When Nowotny–Juza LiZnAs is calculated with r2SCAN, the atomic volume is 17.2 Å³ per atom. When hexagonal SnVTe4 (P-6m2, hexagonal) is calculated with r2SCAN+rVV10 (remark: without LO-TO splitting), the highest optical phonon frequency at Γ is 287 1/cm. When monoclinic Mo3Pt (P2/m, monoclinic) is calculated with PBEsol, the density of electronic states g(E) within roughly 0.2 eV on either side of the Fermi level is 0.853 states/eV per atom and the Fermi-surface average of v_F is 3.896 10⁵ m/s. We ran Stillinger-Weber (force field) on Zn3HgS3Se (Pm) and found that its incompressibility is 75 GPa. We ran PBEsol on orthorhombic ordered In0.2Ga0.8P (Imm2, orthorhombic) (remark: doubtful) and found that its conduction-band effective mass is 0.10 m_e. We ran MACE-MPA-0 (machine-learned potential) on orthorhombic Zr2Zn3Ga (Pmm2, orthorhombic) and found that its E_form is -0.39 eV per atom. We ran WC on monoclinic ordered Cs0.5Rb0.5PbF3 (Pm, monoclinic) and found that its E_form is -2.43 eV per atom. We ran r2SCAN on Ti4PtLi (P4/mmm) (-2.4% biaxial strain in the (110) plane, other dimensions held) and found that its mean nearest-neighbour (NN) spacing is 2.720 angstrom, its shortest Ti–X distance (X in the first shell) is 2.682 angstrom and its longest Ti–X distance (X = first-shell neighbor) is 3.390 angstrom. We ran r2SCAN on orthorhombic YRuCu (Imma, orthorhombic) (+2% biaxial strain in the (001) plane) and found that its unit cell dimension a is 5.184 angstrom, its b-axis lattice constant is 5.254 angstrom, its c-axis length is 7.588 angstrom, its density is 8.148 g/cm^3, its mean nearest-neighbour (NN) spacing is 2.761 angstrom and its shortest Ru–X distance (X in the first shell) is 2.627 angstrom. When monoclinic TiCr5 (C2/m, monoclinic) is calculated with MACE-MPA-0 (machine-learned potential), the modulus of rigidity (Hill average) is 71.39 GPa, the isotropic Young's modulus in the Voigt–Reuss–Hill (VRH) scheme is 190.1 GPa, the Poisson's ratio (Voigt–Reuss–Hill average) is 0.331, the polycrystalline longitudinal sound velocity is 6.425 km/s, the shear sound speed (polycrystalline) is 3.227 km/s and the Debye temperature derived from elastic moduli is 465.2 K. When orthorhombic NiAu2CuSn2 (Immm, orthorhombic) is calculated with r2SCAN, the longest Au–X distance (X = first-shell neighbor) is 2.889 angstrom. When Li2MgZnBi2 (P-4m2) (on the lattice of Li2MgZnSb2) is calculated with BLYP (remark: without LO-TO splitting), the highest optical phonon frequency at Γ is 330 1/cm. When montroydite (HgO) (Pnma, orthorhombic) (-2% biaxial strain in the (001) plane) is calculated with r2SCAN+D3(BJ) (remark: without LO-TO splitting), the highest optical phonon frequency at Γ is 583 1/cm. When tetragonal LaYV2O8 (I-4, tetragonal) is calculated with r2SCAN0, the atomic volume is 12.4 Å³ per atom. We ran r2SCAN on half-Heusler ZrRuTe and found that its lowest zone-center optical phonon frequency (negative if imaginary) is 180.5 1/cm. We ran r2SCAN+rVV10 on orthorhombic CaMnAgGe2 (F222, orthorhombic) and found that its atomic volume is 19.5 Å³ per atom. We ran PBEsol on Li4PoTe (P4/mmm) and found that its orientationally averaged electronic relative permittivity ε_r,∞ is 5.487, its static refractive index n(0) averaged over directions is 2.342 and its n_e − n_o is -0.004. When orthorhombic ordered AlP0.6As0.4 (Imm2, orthorhombic) is calculated with GFN1-xTB (tight binding), the Debye temperature derived from elastic moduli is 411.1 K. We ran HSE06 on tetragonal CaRuO4 (I41/a, tetragonal) (-0.5% biaxial strain in the (001) plane) and found that its magnetic moment is 0.00 μ_B/atom. We ran rev-vdW-DF2 on KCdTlCl6 (P312) (remark: doubtful) and found that its hole conductivity effective mass (directional harmonic mean) is 3.197 m_e. When trigonal MnNi3Ga2 (P-3m1, trigonal) (+1.5% biaxial strain in the (0001) plane) is calculated with r2SCAN+rVV10, the density of electronic states g(E) within roughly 0.2 eV on either side of the Fermi level is 0.592 states/eV per atom, the spin polarization around the Fermi energy is -30.70 %, the max. atomic spin moment m_s is 3.810 μB, the strain energy per atom is 6.080 meV atom⁻¹ and the average of the two in-plane principal stresses (tension taken as positive) is 5.232 GPa. When cubic CsPd2H (Fd-3m, cubic) is calculated with rSCAN (remark: doubtful: it includes the strain energy of another functional's geometry), the E_form is -0.18 eV per atom. When orthorhombic Re2FeSn3 (Cmmm, orthorhombic) is calculated with PBEsol, the atomic volume is 19.2 Å³ per atom. When rhombohedral CdGa4P4Se (R3m, rhombohedral) is calculated with HSE06, the calculated E_g is 2.17 eV. We ran GLLB-SC on SrMgZn2H7F (Amm2) and found that its conduction-band effective mass is 0.42 m_e. We ran PET-OMAD-S (machine-learned potential) on trigonal CdPb5Se3Te3 (P3m1, trigonal) and found that its E_form is -0.30 eV per atom. We ran PBEsol on FrRb2Ag3As2 (R-3m) and found that its atomic volume is 29.9 Å³ per atom. When orthorhombic ordered CdS0.4Se0.4Te0.2 (Imm2, orthorhombic) is calculated with PET-MAD-S 1.6 (machine-learned potential) (remark: without LO-TO splitting), the highest optical phonon frequency at Γ is 265 1/cm. We ran BEEF-vdW on triclinic AlGaNP (P1, triclinic) and found that its E_form is -0.44 eV per atom. When trigonal ordered TiS0.5Se0.5Te (P3m1, trigonal) (-2.4% biaxial strain in the (0001) plane) is calculated with rVV10 (remark: without LO-TO splitting), the highest optical phonon frequency at Γ is 343 1/cm. When LaAu2ZnSi (I-4m2) is calculated with r2SCAN, the atomic volume is 20.3 Å³ per atom. We ran PBEsol+DMFT on trigonal Y2Pt3PdGa2 (P3m1, trigonal) and found that its long-time d-shell moment in the paramagnet (maximum over sites) is 0.013 μB, its max. instantaneous d moment is 0.734 μB and its quasiparticle mass renormalisation is 1.002.